crystal	case	method	z(83.65 fs) − z(0) for TiO [Å]	z(104.53 fs) − z(0) for TiO [Å]	z(124.18 fs) − z(0) for TiO [Å]	z(152.25 fs) − z(0) for TiO [Å]	z(183.1 fs) − z(0) for TiO [Å]
initially bare TiN(100), then modified (added O: 8.4 per nm²)	recoil ejection of TiO from the surface, kick along the outward normal to the group TiO as a whole with ligands that it shared with its neighbours, which has 5 Ti-N and 1 O-Ti bonds to the surface and whose Ti lies 1.80 Å below the highest atom, 0.71 nm² cell at 0 K, one trajectory after a recoil of 13.85 eV	r2SCAN molecular dynamics	3.51	4.07	4.50	5.02	5.52